DFT results

1. KCdSb in P4/nmm, Ga substituting for Cd, 1 in 8: PBEsol calculated highest occupied to lowest unoccupied eigenvalue gap 0.000 eV
2. HfS₈Ti₂Zr in P2/m, No. 10, neutral S vacancy (next to 2 Hf and 1 Ti), 24 atoms/cell: LDA (remark: doubtful: the moment doesn't fit the electron count, so bands are partly filled on this k-mesh) calculated highest occupied to lowest unoccupied eigenvalue gap 0.000 eV
3. MoSe₂Te₂W in P3m1, No. 156, Se-site As (next to 3 W), 12.5% As doping: PBE calculated highest occupied to lowest unoccupied eigenvalue gap 0.000 eV
4. NaCl-type CdS, Cd-site Ag, substituted fraction x = 1/16: PW91 calculated highest occupied to lowest unoccupied eigenvalue gap 0.000 eV
5. AsGa₆P₅ in Pm, No. 6, Ga-site Al (site 3 of 6), substituted fraction x = 1/12: HSE06@PBE calculated highest occupied to lowest unoccupied eigenvalue gap 2.127 eV
6. Na₆O₅Pb in I4mm, No. 107: PBE0 calculated highest occupied to lowest unoccupied eigenvalue gap 3.172 eV
7. wurtzite CdO in P63mc, neutral H interstitial, 36-atom cell: WC calculated highest occupied to lowest unoccupied eigenvalue gap 0.000 eV
8. AsLi₃ in Fm3̄m, No. 225, neutral As vacancy, 64 atoms/cell: HSEsol calculated highest occupied to lowest unoccupied eigenvalue gap 0.000 eV, max. atomic spin moment m_s 0.009 Bohr magnetons
9. Ge₂SSe in Pmn2₁, No. 31, Ge-site Li (next to 3 S), 25% Li doping: vdW-DF-C09 calculated highest occupied to lowest unoccupied eigenvalue gap 0.000 eV
10. MgHgTe2 in R3m, Na substituting for Mg, 1 in 7: r2SCAN (remark: doubtful) calculated highest occupied to lowest unoccupied eigenvalue gap 0.000 eV
11. stannite Cu₂GeHgS₄ in I4̄2m, No. 121, +1.5% biaxial strain in the (001) plane: PBEsol calculated highest occupied to lowest unoccupied eigenvalue gap 0.000 eV
12. AsBr₂RbSn₂ in P6̄m2, No. 187: SCAN (remark: doubtful: the k-points may have missed a band edge, or a crossing of bands) calculated highest occupied to lowest unoccupied eigenvalue gap 0.048 eV